Compound; Case; Theory; Remark; Height of C above the clean surface's top atoms [Å]; Displacement of C from the lattice site [Å]; Distance from C to the nearest Si [Å]; Distance from C to the nearest Ti [Å]; Bader charge of C [e]; Largest displacement of a host atom [Å]
substitutional C at the Ti site 2.8 Å below the Si/Ti-terminated C54-TiSi2(131) surface; a < b < c setting, C relaxes off-site; rev-vdW-DF2; metastable, as a structure with a displaced host atom lies over 1 eV lower; -1.72; 1.52; 1.88; 2.25; -2.31; 0.93